Calculations on monoclinic KNaPt(CN)4·3H2O [Cc, #9] with r2SCAN+rVV10 yield an elastic constant (C44) of 7.2 GPa, an elastic constant (C55) of 13.0 GPa, an elastic constant (C66) of 8.7 GPa, an elastic constant (C15) of 11.2 GPa, an elastic constant (C25) of 3.8 GPa and an elastic constant (C35) of 0.5 GPa.

With r2SCAN+rVV10, we obtain for orthorhombic Li2Rb2Te4Zr [C222, #21] an elastic constant (C11) of 32.2 GPa, an elastic constant (C12) of 9.1 GPa, an elastic constant (C13) of 6.6 GPa, an elastic constant (C22) of 27.7 GPa, an elastic constant (C23) of 9.4 GPa and an elastic constant (C33) of 33.4 GPa.